Computed values

Formula	Space group	Theory	Result
SnY4Te2Se	P2/m, #10	r2SCAN+rVV10	average interband ε₂ between 800 and 2500 nm 8.8
palladium(II) disulfate (PdS2O7)	P21/c, #14	r²SCAN	first-neighbor distance r(S–O) 1.42 Å; first-neighbor distance r(Pd–O) 2.01 Å
CuZnF6	R-3	r²SCAN	color coordinate L* 66; CIE 1976 a* coordinate 0.00; colour coordinate b* 1; chroma (C*ab) 1
Ca2Ru2Ge2C	C2/m	r²SCAN	formation enthalpy -0.57 eV per atom
Pu5NaCl12	C2/m, #12	r2SCAN+rVV10	V/N 26.1 Å³ per atom
ZnCu3La7SrO16	P1, #1	r²SCAN	V/N 13.5 Å³ per atom
W3Cr5	Amm2	r²SCAN	magnitude of the W spin magnetic moment with spin-orbit coupling 0.55 Bohr magnetons; total spin moment (SOC included) 0.13 μB per formula unit
MnS5F	P1, #1	HSE	computed smallest direct band-gap energy Eg,dir 0.54 eV
Sr2Ir2Zn3Ga	Cm	r²SCAN	density of states at the Fermi level 0.49 per eV per atom
TaNbB2	Amm2	r²SCAN	formation enthalpy -0.87 eV per atom
Mn2HgCs3Br9	R3m, #160	r2SCAN+U+rVV10	formation enthalpy -1.48 eV per atom
NaKSeO3	P-3m1, #164	r²SCAN	electron effective mass in the ab plane 1.2 m_0; me* along c 1.4 m_0